Calculated properties

According to DFT-r2SCAN, Zn substituting for Al next to S substituting for N in wurtzite aluminium nitride (P6_3mc) (in the q = 0 charge state) (remark: such values missed their lab check) has an initial-state N 1s core-level binding-energy shift relative to the perfect crystal, averaged over 2 atoms 2.4 Å from the defect center of -0.40 eV, an initial-state chemical shift of the nitrogen 1s binding energy for one atom 2.5 Å from the centre of the defect, referenced to the perfect lattice of -0.29 eV, an initial-state chemical shift of the nitrogen 1s binding energy for one atom 3.0 Å from the centre of the defect, referenced to the perfect lattice of -0.02 eV, an initial-state chemical shift of the nitrogen 1s binding energy for one atom 3.9 Å from the centre of the defect, referenced to the perfect lattice of 0.07 eV and an initial-state chemical shift of the nitrogen 1s binding energy for one atom 5.4 Å from the centre of the defect, referenced to the perfect lattice of 0.31 eV.

According to DD-RSH-CAM, Sn substituting for Se in Zn4SeS3 (P-43m) (alloy with an ordered atomic arrangement) has a PL FWHM (300 K, hole capture, initial charge 0) of 0.39 eV.